DFT results

hafnium trisulfide (HfS$_{3}$) (P2$_{1}$/m), wavelength: 589 | HSE06 with independent particles | ε$_{∞}$ (HSE06-IPA) 6.79